First-principles data

[GGA-PBEsol] VIr2Co (Pmmn, no. 59): density = 16.22 g/cm³, mean distance to the nearest neighbour = 2.561 Å, lattice constant a = 4.172 Å, lattice constant b = 5.349 Å, lattice constant c = 4.536 Å, mean distance from the V site to its 12 nearest neighbours = 2.610 Å
[GGA-PBEsol] MnFe5Ga6 (Immm, no. 71) (remark: not the ground state): density = 8.502 g/cm³, mean distance to the nearest neighbour = 2.561 Å, lattice constant a = 3.702 Å, lattice constant b = 7.158 Å, lattice constant c = 11.09 Å, mean distance from the Fe site to its 8 nearest neighbours = 2.571 Å
[r2SCAN meta-GGA] Li4RuO4 (I4/m, no. 87): density = 3.507 g/cm³, mean distance to the nearest neighbour = 1.902 Å, lattice constant a = 7.557 Å, lattice constant c = 3.198 Å, mean distance from the Ru site to its 4 nearest neighbours = 1.913 Å
[GGA-PBEsol] Mn7Ni3 (C2/m, no. 12) (remark: not the ground state; doubtful): density = 8.822 g/cm³, mean distance to the nearest neighbour = 2.447 Å, lattice constant a = 12.56 Å, lattice constant b = 3.476 Å, lattice constant c = 4.925 Å, β of the conventional cell = 101.1 °
[HSE06+D3] alpha-CF4 (C2/c, no. 15), at 4 GPa: density = 2.787 g/cm³, mean distance to the nearest neighbour = 1.322 Å, shortest distance from C to its first shell of neighbours = 1.322 Å, longest distance from C to its first shell of neighbours = 1.322 Å
[HSE06+D3] Si10H16O5 (P1, no. 1), at 2 GPa: density = 1.652 g/cm³, mean distance to the nearest neighbour = 1.474 Å, mean distance from the Si site to its first shell of neighbours = 1.589 Å
[HSE06 hybrid DFT] PbAu2SiS4 (I222, no. 23): density = 6.207 g/cm³, mean distance to the nearest neighbour = 2.289 Å, lattice constant a = 6.209 Å, lattice constant b = 7.232 Å, lattice constant c = 9.025 Å, mean distance from the Pb site to its 4 nearest neighbours = 2.920 Å
[r2SCAN meta-GGA] AlGeNO2 (Imma, no. 74): density = 5.203 g/cm³, mean distance to the nearest neighbour = 1.881 Å, lattice constant a = 5.271 Å, lattice constant b = 7.278 Å, lattice constant c = 4.846 Å, mean distance from the Al site to its 5 nearest neighbours = 1.983 Å
[r2SCAN meta-GGA] RhSi (C2/m, no. 12): density = 8.364 g/cm³, mean distance to the nearest neighbour = 2.425 Å, lattice constant a = 8.526 Å, lattice constant b = 3.016 Å, lattice constant c = 4.165 Å, β of the conventional cell = 103.8 ° [lab value: RhSi (cubic, P213): density 8.513 g/cm³]
[HSE06 hybrid DFT] RbVBr6 (F-43m, no. 216), +3% uniaxial strain along [001]: density = 3.428 g/cm³, mean distance to the nearest neighbour = 2.580 Å, shortest distance from V to its first shell of neighbours = 2.415 Å, longest distance from V to its first shell of neighbours = 2.428 Å
[r2SCAN meta-GGA] InHf5N4 (C2/m, no. 12): density = 12.51 g/cm³, mean distance to the nearest neighbour = 2.239 Å, lattice constant a = 14.15 Å, lattice constant b = 3.198 Å, lattice constant c = 6.379 Å, β of the conventional cell = 102.3 °
[r2SCAN meta-GGA] Mg5Pd4Pt (P4/mmm): density = 7.911 g/cm³, mean distance to the nearest neighbour = 2.726 Å, lattice constant a = 3.041 Å, lattice constant c = 16.85 Å, mean distance from the Pt site to its 8 nearest neighbours = 2.720 Å
[HSE06 hybrid DFT] Cs2SF2Br4 (I4/mmm): density = 3.595 g/cm³, mean distance to the nearest neighbour = 2.544 Å, lattice constant a = 7.569 Å, lattice constant c = 10.57 Å, mean distance from the F site to its first shell of neighbours = 1.774 Å
[r2SCAN meta-GGA] Sr2IrPt (R3m, no. 160): density = 6.840 g/cm³, mean distance to the nearest neighbour = 2.866 Å, lattice constant a = 4.407 Å, lattice constant c = 24.36 Å, mean distance from the Pt site to its 3 nearest neighbours = 2.545 Å
[HSE06 hybrid DFT] In2GaBP4 (P1, no. 1): density = 4.458 g/cm³, mean distance to the nearest neighbour = 2.221 Å, lattice constant a = 6.710 Å, lattice constant b = 6.709 Å, lattice constant c = 7.689 Å
[r2SCAN+D3(BJ)] Zr2TiMoS8 (P-3m1): density = 3.942 g/cm³, mean distance to the nearest neighbour = 2.491 Å, lattice constant a = 3.506 Å, lattice constant c = 23.06 Å, mean distance from the Mo site to its 6 nearest neighbours = 2.465 Å